Al(acac)Cl adsorbed on Al/Ru-terminated RuAl(110), acac: acetylacetonate by rev-vdW-DF2 (remark: this method missed its lab check) → ΔEf (vs. Al(s), CH4(g), H2O(g), HCl(g), H2(g)) 0.12 eV
interstitial In near the interface of amorphous HfO2 on amorphous In3GaZn2O8, 5.3 Å into the amorphous HfO2 from interface 1, bonded to 6 O at charge +3, bonded to 1 Hf + 4 O at charge +1, Fermi level at the VBM of amorphous In3GaZn2O8, against tetragonal In by r2SCAN meta-GGA (remark: one site in one model; includes a wider rearrangement of the stack; the defect moves or rebonds away from this site; not converged with the cell's size; not checked against measurements) → E_f (q = +2) 0.22 eV, E_f (q = +1) 1.48 eV
interstitial Zn near the interface of amorphous Al2O3 on amorphous InGa3Zn2O8, 1.6 Å into the amorphous Al2O3 from interface 2, bonded to 4 O at charge +2, Fermi level at the VBM of amorphous InGa3Zn2O8, against hcp Zn by HSE06 hybrid DFT (remark: one site in one model; a hybrid's energy for a metal is a doubtful reference; not checked against measurements) → E_f (q = +2) -6.03 eV
C vacancy near the interface of a SiO2 layer on 4H-SiC(1-100), 2.0 Å into the 4H-SiC from interface 1, at a site bonded to 4 Si, Fermi level at the VBM of 4H-SiC, against graphite by HISS (remark: one site in one model; the defect moves or rebonds away from this site; not checked against measurements) → E_f (q = +1) 2.64 eV
missing O atom near the interface of noncrystalline Al2O3 with the β-Ga2O3(-201) surface, 1.1 Å into the amorphous Al2O3 from interface 1, at a site bonded to 3 Al, Fermi level at the VBM of β-Ga2O3, against O2 molecules by HISS (remark: one site in one model; not checked against measurements) → E_f (q = +1) 2.91 eV, E_f (q = 0) 7.03 eV
an O vacancy near the interface of amorphous La2O3 on amorphous HfO2, 1.5 Å into the amorphous La2O3 from interface 2, at a site bonded to 1 Hf + 2 La, Fermi level at the VBM of amorphous La2O3, against O2 molecules by HISS (remark: one site in one model; a lower structure may be missing; not checked against measurements) → E_f (q = +2) -1.82 eV
cyclo[CCH2CHCHCHCH2CH2CH] adsorbed on Al/Cu-terminated θ-CuAl2(101) by r2SCAN+rVV10//rev-vdW-DF2 (remark: the same calculation in rev-vdW-DF2 missed its lab check) → E_f (vs. CH4(g), H2(g)) 8.78 eV
HCO adsorbate on the Rh(111) slab with a pre-existing adlayer of 1.9 Cp rings/nm², 1.57 nm² cell by RPBE//rev-vdW-DF2 (remark: the same calculation in rev-vdW-DF2 missed its lab check on clean surfaces) → formation energy referenced to gas-phase CH4, H2O and H2 2.00 eV
O-precovered Mo(110) (6.2 O per nm²) with adsorbed CH3O, 1.12 nm² cell by rev-vdW-DF2 (remark: this method missed its lab check on clean surfaces) → formation energy referenced to gas-phase CH4, H2O and H2 -0.46 eV, ΔΔE_ads vs. clean surface (positive = weaker binding) 0.08 eV
NH2NH adsorbed on Ru(0001) precovered with 3.1 Me-amd per nm², 1.59 nm² cell, Me-amd: N,N'-dimethylacetamidinate by RPBE//rev-vdW-DF2 (remark: the same calculation in rev-vdW-DF2 missed its lab check on clean surfaces) → E_f (vs. NH3(g), H2(g)) 2.37 eV
H_i near the o-HfO2(100)/a-SiO2 interface, 1.0 Å into the amorphous SiO2 from interface 2, bonded to 1 O at charge +1, bonded to 1 Hf + 1 Si at charge -1, Fermi level at the VBM of orthorhombic HfO2, against H2 molecules by HISS (remark: one site in one model; not checked against measurements) → E_f (q = +1) -5.15 eV, E_f (q = -1) 5.32 eV
CH2C(O)CHC(CH2)O on the (100) surface of iridium by optB88-vdW//rev-vdW-DF2 (remark: the same calculation in rev-vdW-DF2 missed its lab check) → formation energy referenced to gas-phase CH4, H2O and H2 3.80 eV